Calculated properties

formula, space group, case, experimental value, functional, result
SbScSe2Te, R3m, -, -, PBE+D3(BJ), V/N 26 Å³/atom
ordered Zr0.5Ti0.5Si, Pmc21, "(010) surface, 5.2 Å film", -, PBE, work function Φ 3.9 eV
ordered AlSb0.5P0.5, R3m, "(11-20) surface, 6.2 Å film", -, PBE, work function Φ 4.9 eV
silicon dioxide, -, "slab cut parallel to the (001) plane, about 9 Å thick, with Se for the outermost O", -, PBE, calculated VBM–CBM gap 2.4 eV
As2Cu2Mg3Te, P4/mmm, "Br substituting for Te, 1 in 4", -, PET-MAD-S 1.6 (machine-learned potential), substitution energy E_sub -0.4 eV
HfZrS4, P21/m, "sheet, 1 layer", -, vdW-DF, ionisation energy 6.4 eV
AsCl2PSn2, Pm, "free-standing 2D crystal, 1 layer", -, SCAN, calculated VBM–CBM gap 1.9 eV
wurtzite gallium(III) nitride, P63mc, "(10-10) surface, 8.4 Å film", "bulk GaN (wurtzite, P63mc): band gap = 3.44 eV (300 K)", HSE06@PBE, calculated VBM–CBM gap 2.6 eV